Calculations on the aqueous cleavage of the Si-H bond of Si-H on the dimer of a nine-atom cage cut from Si(100) and capped with H (a cluster model of silicon) by NH2O⁻ (3 further explicit waters, etchant at 1 mol/L, associative path) with ωB97M-V/C-PCM//B3LYP-D4 (remark: this method missed its lab check; the change with temperature is unreliable) yield a log10 of the Eyring rate per bond in s⁻¹ (80 °C, 1 mol/L of etchant) of 1.5. With PBE0-D3(BJ)/SMD//B3LYP-D4, we obtain for SiH₃-SiH₃ as a silicon cluster model, Si-Si bond oxidized by HO₂⁻(aq) (+1 explicit H2O, [etchant] = 1 M, multi-step oxidation mechanism) (remark: this method missed its lab check; the change with temperature is unreliable; with so few waters the barrier may be far off) a log10 of the Eyring rate per bond in s⁻¹ (80 °C, 1 mol/L of etchant) of 7.3. Calculations on the reaction in water in which H₂O₂ oxidizes the Si–H bond of Si(SiH₃)₃–H (a molecular model of silicon) (extra explicit H2O: 6, etchant: 1 mol/L, mechanism: one-step oxidation) with r2SCAN-D4/SMD//B3LYP-D4 (remark: this method missed its lab check; the change with temperature is unreliable) yield a log10 of the Eyring rate per bond in s⁻¹ (80 °C, 1 mol/L of etchant) of -3.9. With PBE0-D3(BJ)/SMD//B3LYP-D4, we obtain for the aqueous cleavage of the Si-Si bond of SiH2-SiH2 in the ring SiH2(SiH2)5 (a cluster model of amorphous silicon) by HF (3 further explicit waters, etchant at 1 mol/L, associative path) (remark: this method missed its lab check; the change with temperature is unreliable) a log10 of the Eyring rate per bond in s⁻¹ (80 °C, 1 mol/L of etchant) of -4.1. With r2SCAN-D4/SMD//B3LYP-D4, we obtain for aqueous Si-Si bond cleavage of SiH₂-Si by HF plus H₃O⁺, ten-atom silicon cage capped with H, edge site, as on the (100) face (cluster model) (reactants plus 3 explicit H2O, preformed etchant complex conc. 1 M, direct non-adduct route) (remark: this method missed its lab check; the change with temperature is unreliable) a log10 of the Eyring rate per bond in s⁻¹ (80 °C, 1 mol/L of preassociated etchant) of -8.1. Calculations on the aqueous oxidation of the Si-C bond of Si(OH)F2-CH3 (a cluster model of a low-k organosilicate) by H2O2 (3 further explicit waters, etchant at 1 mol/L, multistep oxidation) with PBE0-D3(BJ)/SMD//B3LYP-D4 (remark: this method missed its lab check; the change with temperature is unreliable) yield a log10 of the Eyring rate per bond in s⁻¹ (80 °C, 1 mol/L of etchant) of -7.7. Calculations on the Si-N cleavage reaction in silicon nitride wet etching by aqueous H₂PO₄⁻ (model cluster Si(OH)₂F-NHSiH₃) (microsolvated by 3 extra waters, 1 mol/L etchant, associative route) with LC-ωPBE-D3(BJ)/SMD//B3LYP-D4 (remark: this method missed its lab check; the change with temperature is unreliable; ωB97M-V's Si-N barriers are far below those from measured etch rates) yield a log10 of the Eyring rate per bond in s⁻¹ (80 °C, 1 mol/L of etchant) of 6.8 and a log10 of the Eyring rate per bond in s⁻¹ (160 °C, 1 mol/L of etchant) of 5.9. Calculations on the Si-H bond of Si(SiH₃)₂(OH)-H, a model cluster for silicon, oxidized by aqueous H₂O₂ in the presence of NH₃ (3 extra explicit H2O, preassociated etchant at 1 mol/L, multistep oxidation) with PBE0-D3(BJ)/SMD//B3LYP-D4 (remark: this method missed its lab check; the change with temperature is unreliable) yield a log10 of the Eyring rate per bond in s⁻¹ (80 °C, 1 mol/L of preassociated etchant) of -0.7. With PBE0-D3(BJ)/SMD//B3LYP-D4, we obtain for Si–N bond cleavage in the silicon oxynitride cluster model Si(OSiH₃)₂(NH₂)-NHSiH₃ by H₂PO₄⁻ in aqueous solution (microsolvated by 3 extra waters, 1 mol/L etchant, associative route) (remark: this method missed its lab check; the change with temperature is unreliable; probably overstates the barrier, as another protonated group would leave first; ωB97M-V's Si-N barriers are far below those from measured etch rates) a log10 of the Eyring rate per bond in s⁻¹ (80 °C, 1 mol/L of etchant) of 5.2 and a log10 of the Eyring rate per bond in s⁻¹ (160 °C, 1 mol/L of etchant) of 4.6. With DLPNO-CCSD(T)/CBS//B3LYP-D4 plus ωB97M-V/SMD solvation, we obtain for the aqueous cleavage of the Ge-H bond of GeH3-H by F⁻ with NH4⁺ (3 further explicit waters, etchant at 1 mol/L, its parts already together, direct path with no adduct) (remark: this method missed its lab check; the change with temperature is unreliable; ωB97M-V's barriers for Ge and SiGe are far above those from measured etch rates) a log10 of the Eyring rate per bond in s⁻¹ (80 °C, 1 mol/L of preassociated etchant) of -12.4. Calculations on the aqueous oxidation of the Si-H bond of Si(OSiH3)3-H (a cluster model of silicon's native oxide) by Cl2 (3 further explicit waters, etchant at 1 mol/L, one-step oxidation) with r2SCAN-D4/SMD//B3LYP-D4 (remark: this method missed its lab check; the change with temperature is unreliable) yield a log10 of the Eyring rate per bond in s⁻¹ (80 °C, 1 mol/L of etchant) of 1.1. Calculations on Ge–O bond cleavage in Ge(OH)₃-OSiH₃ (a cluster model of SiGe oxide) by aqueous HF₂⁻ (no additional explicit H2O molecules, 1 mol/L etchant, associative route) with ωB97M-V/C-PCM//B3LYP-D4 (remark: this method missed its lab check; the change with temperature is unreliable; with so few waters the barrier may be far off) yield a log10 of the Eyring rate per bond in s⁻¹ (80 °C, 1 mol/L of etchant) of 8.4. With LC-ωPBE-D3(BJ)/SMD//B3LYP-D4, we obtain for the aqueous oxidation of the Ge-Si bond of Ge(SiH3)3-SiH3 (a cluster model of SiGe) by H2O2 with HCl (3 further explicit waters, etchant at 1 mol/L, its parts already together, one-step oxidation) (remark: this method missed its lab check; the change with temperature is unreliable; ωB97M-V's barriers for Ge and SiGe are far above those from measured etch rates) a log10 of the Eyring rate per bond in s⁻¹ (80 °C, 1 mol/L of preassociated etchant) of -12.3. With ωB97M-V/C-PCM//B3LYP-D4, we obtain for hydrolysis of Si-O in the Si(OH)₂-O linkage of the Si(OH)₂O(SiH₂O)₂ ring (cluster model of strained SiO₂) by water with NH₃ assisting, in aqueous solution (microsolvated by 3 extra waters, 1 mol/L etchant, associative route) (remark: this method missed its lab check; the change with temperature is unreliable) a log10 of the Eyring rate per bond in s⁻¹ (80 °C, 1 mol/L of etchant) of 2.8. With r2SCAN-D4/SMD//B3LYP-D4, we obtain for SiCN etching by aqueous OH⁻ plus N(CH₃)₄⁺ (cluster Si(CH₃)₂(NH₂)-NHSiH₃, Si-N bond broken) (1 M pre-complexed etchant, +3 explicit H2O, associative route) (remark: this method missed its lab check; the change with temperature is unreliable; ωB97M-V's Si-N barriers are far below those from measured etch rates) a log10 of the Eyring rate per bond in s⁻¹ (80 °C, 1 mol/L of preassociated etchant) of 0.2. With PBE0-D3(BJ)/SMD//B3LYP-D4, we obtain for the aqueous oxidation of the Ge-Ge bond of GeH(GeH3)2-GeH3 (a cluster model of germanium) by peracetic acid with HF (3 further explicit waters, etchant at 1 mol/L, its parts already together, one-step oxidation) (remark: this method missed its lab check; the change with temperature is unreliable; B3LYP-D4 and ωB97M-V disagree, so the saddle may be misplaced; ωB97M-V's barriers for Ge and SiGe are far above those from measured etch rates) a log10 of the Eyring rate per bond in s⁻¹ (80 °C, 1 mol/L of preassociated etchant) of -7.1. Calculations on rupture of the Si-O bond in Si(OH)₃-OC₂H₅, a deposited SiO₂ cluster model, by H₃PO₄ (aq) (microsolvated by 3 extra waters, 1 mol/L etchant, associative route) with r2SCAN-D4/SMD//B3LYP-D4 (remark: this method missed its lab check; the change with temperature is unreliable) yield a log10 of the Eyring rate per bond in s⁻¹ (80 °C, 1 mol/L of etchant) of 3.5 and a log10 of the Eyring rate per bond in s⁻¹ (160 °C, 1 mol/L of etchant) of 3.1. Calculations on the aqueous cleavage of the Si-O bond of Si(OSiH3)F2-OSiH3 (a cluster model of SiO2) by HF2⁻ (4 further explicit waters, etchant at 1 mol/L, associative path) with ωB97M-V/C-PCM//B3LYP-D4 (remark: this method missed its lab check; the change with temperature is unreliable; rough, as its top isn't a saddle) yield a log10 of the Eyring rate per bond in s⁻¹ (80 °C, 1 mol/L of etchant) of 6.3. With LC-ωPBE-D3(BJ)/SMD//B3LYP-D4, we obtain for the reaction of SiH(SiH₃)₂-SiH₃ with H₂O₂/HCl in water (Si-Si bond oxidation, silicon cluster model) (3 more explicit waters, c(etchant) = 1 mol/L, etchant preassembled, oxidation in one step) (remark: this method missed its lab check) a log10 of the Eyring rate per bond in s⁻¹ (25 °C, 1 mol/L of preassociated etchant) of -15.7. With r2SCAN-D4/SMD//B3LYP-D4, we obtain for breaking of the Si–P bond of cluster Si(OH)₃–PH₂ (model of phosphorus-doped Si) by OH⁻ ions in water (microsolvated by 3 extra waters, 1 mol/L etchant, associative route) (remark: this method missed its lab check; the change with temperature is unreliable) a log10 of the Eyring rate per bond in s⁻¹ (80 °C, 1 mol/L of etchant) of 4.5. Calculations on the aqueous cleavage of the Zn-O bond of Zn(OH)(H2O)2-OZn(OH)(H2O)2 (a cluster model of an oxide of In, Ga, Zn or Sn, such as IGZO or ITO) by acetic acid (3 further explicit waters, etchant at 1 mol/L, a path on which the metal first binds the new group) with LC-ωPBE-D3(BJ)/SMD//B3LYP-D4 (remark: this method missed its lab check; the change with temperature is unreliable; the metal has fewer neighbors than in many solids, so may react far more easily than its film; the metal may hold too few waters; ωB97M-V's barriers on metals are below measured ones; forms with a further bridge, which can be much lower, were left out) yield a log10 of the Eyring rate per bond in s⁻¹ (80 °C, 1 mol/L of etchant) of 8.4. With PBE0-D3(BJ)/SMD//B3LYP-D4, we obtain for Si-H bond cleavage in Si(SiH₃)₃-H (Si cluster model) by aqueous F⁻ (microsolvated by 4 extra waters, 1 mol/L etchant, associative route) (remark: this method missed its lab check; the change with temperature is unreliable) a log10 of the Eyring rate per bond in s⁻¹ (80 °C, 1 mol/L of etchant) of -6.4. Calculations on the reaction of SiH₂F-SiH₃ with H₂O₂/HCl in water (Si-Si bond oxidation, silicon cluster model) (3 more explicit waters, c(etchant) = 1 mol/L, etchant preassembled, oxidation in one step) with PBE0-D3(BJ)/SMD//B3LYP-D4 (remark: this method missed its lab check; the change with temperature is unreliable) yield a log10 of the Eyring rate per bond in s⁻¹ (80 °C, 1 mol/L of preassociated etchant) of -1.1. Calculations on H₃PO₄ attack on an InCl₂(H₂O)-AsH₂ cluster representing InAs with In–As bond rupture in aqueous medium (extra explicit waters: 3, etchant: 1 M, path: new group binds to the metal first) with ωB97M-V/SMD//B3LYP-D4 (remark: this method missed its lab check; the metal has fewer neighbors than in many solids, so may react far more easily than its film; the metal may hold too few waters; ωB97M-V's barriers on metals are below measured ones) yield a log10 of the Eyring rate per bond in s⁻¹ (25 °C, 1 mol/L of etchant) of 0.9. Calculations on the Si etch reaction in which HF(aq) and H₃O⁺(aq) cleave the Si-Si bond of the model cluster SiH₂(OH)-SiH₃ (1 M pre-complexed etchant, +3 explicit H2O, associative route) with LC-ωPBE-D3(BJ)/SMD//B3LYP-D4 (remark: this method missed its lab check; the change with temperature is unreliable) yield a log10 of the Eyring rate per bond in s⁻¹ (80 °C, 1 mol/L of preassociated etchant) of -6.3. With r2SCAN-D4/SMD//B3LYP-D4, we obtain for the aqueous cleavage of the Si-O bond of Si(OH)2-O in the ring Si(OH)2O(SiH2O) (a cluster model of strained SiO2) by H3PO4 with H3O⁺ (3 further explicit waters, etchant at 1 mol/L, its parts already together, associative path) (remark: this method missed its lab check; the change with temperature is unreliable) a log10 of the Eyring rate per bond in s⁻¹ (80 °C, 1 mol/L of preassociated etchant) of 6.5 and a log10 of the Eyring rate per bond in s⁻¹ (160 °C, 1 mol/L of preassociated etchant) of 5.7. Calculations on aqueous-phase Si–Sb bond cleavage of SiF₃–SbH₂ by the OH⁻ anion (cluster model of Si doped with Sb) (microsolvated by 3 extra waters, 1 mol/L etchant, associative route) with r2SCAN-D4/SMD//B3LYP-D4 (remark: this method missed its lab check; the change with temperature is unreliable) yield a log10 of the Eyring rate per bond in s⁻¹ (80 °C, 1 mol/L of etchant) of 6.5. With LC-ωPBE-D3(BJ)/SMD//B3LYP-D4, we obtain for the aqueous cleavage of the Si-C bond of SiF3-C2H5 (a cluster model of a low-k film, as made or after a plasma) by OH⁻ (3 further explicit waters, etchant at 1 mol/L, associative path) (remark: this method missed its lab check; the change with temperature is unreliable) a log10 of the Eyring rate per bond in s⁻¹ (80 °C, 1 mol/L of etchant) of -8.3. With ωB97M-V/C-PCM//B3LYP-D4, we obtain for the aqueous wet-etch step in which water breaks the Si-Cl bond of the post-halogen-etch silicon model cluster Si(SiH₃)₃-Cl (2 additional explicit water molecules, pure water, associative mechanism) (remark: this method missed its lab check; the change with temperature is unreliable) a log10 of the Eyring rate per bond in s⁻¹ (80 °C, in pure water) of 6.6 and a log10 of the Eyring rate per bond in s⁻¹ (160 °C, in pure water) of 6.1. With PBE0-D3(BJ)/SMD//B3LYP-D4, we obtain for the aqueous oxidation of the Si-H bond of SiH(GeH3)(OH)-H (a cluster model of SiGe) by H2O2 (3 further explicit waters, etchant at 1 mol/L, multistep oxidation) (remark: this method missed its lab check; the change with temperature is unreliable) a log10 of the Eyring rate per bond in s⁻¹ (80 °C, 1 mol/L of etchant) of -4.6. Calculations on the reaction of H₃O⁺(aq) with the InSb model cluster In(OH)₂(H₂O)-SbH₂ that hydrolyzes the In–Sb bond (explicit solvation by 3 extra waters, 1 molar etchant, hydrolytic mechanism) with ωB97M-V/C-PCM//B3LYP-D4 (remark: this method missed its lab check; the change with temperature is unreliable; the metal has fewer neighbors than in many solids, so may react far more easily than its film; the metal may hold too few waters; ωB97M-V's barriers on metals are below measured ones) yield a log10 of the Eyring rate per bond in s⁻¹ (80 °C, 1 mol/L of etchant) of -10.2 and a log10 of the Eyring rate per bond in s⁻¹ (160 °C, 1 mol/L of etchant) of -6.3. Calculations on the aqueous cleavage of the Ge-Ge bond of GeH3-GeH3 (a cluster model of germanium) by water (helped by H3PO4) (reactants plus 3 explicit H2O, etchant conc. 1 M, direct non-adduct route) with PBE0-D3(BJ)/SMD//B3LYP-D4 (remark: this method missed its lab check; the change with temperature is unreliable; ωB97M-V's barriers for Ge and SiGe are far above those from measured etch rates) yield a log10 of the Eyring rate per bond in s⁻¹ (80 °C, 1 mol/L of etchant) of -13.9 and a log10 of the Eyring rate per bond in s⁻¹ (160 °C, 1 mol/L of etchant) of -10.7.